{"compound": "gas-phase reaction Te(OEt)2 → Te(OH)(OEt) + C2H4", "method": "transition-state theory on ωB97M(2)//PBE0-D3(BJ)", "remark": "not checked against measurements", "log10 of the high-pressure rate constant in s⁻¹ (200 °C)": -13.3, "log10 of the high-pressure rate constant in s⁻¹ (300 °C)": -8.4, "log10 of the high-pressure rate constant in s⁻¹ (400 °C)": -5.0}
{"compound": "polar orthorhombic (Pca21) HfO2 with Al on 6.25% of the cation sites and compensating vacancies on 1.56% of the O sites", "system": "stress-free, one quasi-random Hf30Al2O63 cell, single domain, axis 1 the long one and 3 along the polarization as counted from fluorite", "method": "DFT (LDA)", "remark": "not checked against measurements", "piezoelectric constant e33 [C/m²]": -1.34, "piezoelectric constant e31 [C/m²]": -1.27, "piezoelectric constant e32 [C/m²]": -1.47, "piezoelectric constant e15 [C/m²]": -0.23, "piezoelectric constant e24 [C/m²]": 0.91}
{"compound": "monoclinic HfO2", "space_group": "P2_1/c, No. 14", "system": "sodium on the hafnium site, charge -3, atom: Hf with 7 O at 1.97 to 2.32 Å, 3.2 Å from the defect", "method": "DFT (r2SCAN)", "Bader charge of Hf (ground state) [e]": 2.63, "change in the Bader charge of Hf (from the perfect crystal) [e]": -0.03}
{"compound": "Cp adsorbed on Si-terminated C54-TiSi2(111)", "method": "rev-vdW-DF2", "remark": "the surface itself rearranges", "net Bader charge on the adsorbate [e]": -0.40, "work function change on adsorption (one adsorbate per 1.36 nm²) [eV]": -0.41, "highest harmonic wavenumber of the adsorbate [cm-1]": 3148}
{"compound": "H-transfer step from adsorbed CH3C(CH2)CH3 to the W(110) surface, CH3C(CH2)CH3* → CH3C(CH)CH3* + H*", "method": "RPBE//rev-vdW-DF2", "activation barrier from the adsorbed reactant [eV]": 0.47, "energy of the transition state relative to the gas-phase reactant [eV]": -0.03}
{"compound": "reaction Rh(CH2CHCH2)(CO)2* + O* → Rh(CH2CHCH)(CO)2* + OH* on the Rh(211) surface", "method": "rev-vdW-DF2", "C-H distance in the transition state (breaking bond) [Å]": 1.45, "H-O distance in the transition state (forming bond) [Å]": 1.32, "magnitude of the transition state's imaginary frequency (rigid slab) [cm-1]": 1679, "net Bader charge on the adsorbate in the transition state [e]": -0.96, "zero-point correction to the forward barrier [eV]": -0.15}
{"compound": "third transition state (TS3) on the pathway in which OH⁻ attacks SiF3-SnH3 (a cluster representing SiGeSn) in water and cleaves its Si–Sn bond", "system": "3 further explicit waters, etchant at 1 mol/L, associative path; at this point: Si-O forms", "method": "ωB97M-V/SMD//B3LYP-D4", "intrinsic atomic orbital charge on the central Si [e]": 2.11, "intrinsic atomic orbital charge on the leaving Sn [e]": -0.18, "Si-O Wiberg bond order (forming bond)": 0.04}
{"compound": "unsupported 8-cation-layer (110) slab cleaved from ferroelectric o-Hf0.5Zr0.5O2 (Pca21)", "system": "[001] polar axis, Hf and Zr on alternating atomic planes, NH3 adsorbed on both surfaces at 3 per 37 Å² each", "method": "r²SCAN+rVV10", "remark": "not checked against measurements; some molecules are loosely bound and turn easily; sensitive to the arrangement of H", "magnitude of the difference between its faces' vacuum levels [eV]": 0.01, "change in ionisation energy from the bare film (from the bulk band edge, mean of both faces) [eV]": -0.73}
{"compound": "H interstitial in amorphous In-Zn-O (In:Zn = 2:1)", "system": "-1 charge state, Zn–OH–In hydroxyl, d(Zn–O) = 2.06 Å, d(In–O) = 2.19 Å, d(H···O) = 1.73 Å to the next O", "method": "DFT (r2SCAN)", "remark": "a learned potential made the glass; this method's wavenumbers just missed their lab check", "harmonic O-H stretch wavenumber [cm-1]": 3128, "O-H bond length [Å]": 0.995, "Bader charge of H [e]": 0.61}
{"compound": "SiGe (space group F-43m) doped with 7.3×10²⁰ cm⁻³ Tl occupying 3.12% of the Ge sublattice", "system": "ordered alloy, periodically repeated neutral dopants, lattice constants fixed at the undoped r2SCAN values, no SOC", "method": "HSE06 on r²SCAN geometries", "remark": "not checked against measurements", "number of free holes per dopant": 1, "theoretical band gap of the undoped host [eV]": 1.091}
{"compound": "interstitial oxygen near the interface of SiO2 on Si3N4", "system": "1.9 Å inside a-SiO2 from interface 1, Si coordination number 2 (q = +2) and 2 (q = -2)", "method": "TASK", "remark": "one site in one model; includes a wider rearrangement of the stack; the defect moves or rebonds away from this site; the same calculation in HSE06 missed its lab check", "effective correlation energy U (charge -1) [eV]": -1.92}
{"compound": "near-interfacial H_i defect in an a-HfO2/a-InGaZnO4 stack", "system": "in a-HfO2 1.8 Å from interface 1, bound to 1 O at charge +1, to 1 In + 1 Zn at charge -1, Fermi energy at the a-InGaZnO4 valence-band edge, against the isolated H2 molecule", "method": "hybrid DFT (HSE06)", "remark": "one site in one model; its depth differs with its charge; not checked against measurements", "formation energy (charge -1) [eV]": 4.37}
{"compound": "SiBCN (amorphous, 8 at% H, model formula Si28B24N54C8H10)", "system": "one CH4 molecule, deepest energy well in a single cell, centered 3.09 Å from the closest atom of the undisturbed matrix, with a closest H–H contact of 2.58 Å", "method": "rev-vdW-DF2 on r²SCAN+rVV10 geometries", "remark": "not checked against measurements; the glass is a bond-switching model; for the intact gas, which may also react with the glass", "solution energy (from the free gas, negative if bound) [eV]": -0.47}
{"compound": "clean (111) facet of Pt", "system": "reaction HfCp2Me2 → Hf(C5H5)Me2* + C5H5* (HfCp2Me2 = bis(cyclopentadienyl)dimethylhafnium), 1.07 nm² periodic slab model", "method": "r²SCAN+rVV10", "remark": "this method missed its lab check on barriers; a higher saddle may lie on the way; a lower, reacted state exists; its electronic state is in doubt", "activation barrier (from the adsorbed state) [eV]": 0.08}
{"compound": "monoclinic HfO2(001) on amorphous SiO2", "system": "O atom (bonded to 3 Hf at 2.06 to 2.16 Å; 3.5 Å from the defect's centre; 3.1 Å into the monoclinic HfO2 from the interface) at an O vacancy with added 2 H (charge +2; 0.9 Å into the monoclinic HfO2 from the interface) in a stack", "method": "hybrid DFT (HSE06)", "remark": "one small model of the interface", "intrinsic-atomic-orbital (IAO) charge of O (ground state) [e]": -0.76}
{"compound": "hafnium segregated at the Cu(111)∥Ru(0001) coincidence interface", "system": "solute coverage 1 atom per 0.72 nm², 13:12 coincidence cell, 16.1° rotation, Ru strained -2.7% and -2.7%", "method": "DFT (r2SCAN)", "remark": "not checked against measurements; an idealized interface, with no sites tried inside the Ru; the conductor would break within itself first", "free-surface segregation energy from a substitutional site in bulk Cu (negative if bound) (solute on the Cu fracture surface) [eV]": -0.25}